loss of one Cl atom from adsorbed AlH(CH3)2Cl to the surface, forming AlH(CH3)2* and Cl*, on Al-terminated RuAl(100); rev-vdW-DF2; Al-Cl bond length in the transition state (breaking bond): 3.47 Å; transition-state imaginary-mode wavenumber with immobile slab atoms, sign dropped: 19 1/cm; Bader charge on the adsorbate in the transition state (net): -1.17 e; ZPE correction to the forward barrier: 0.00 eV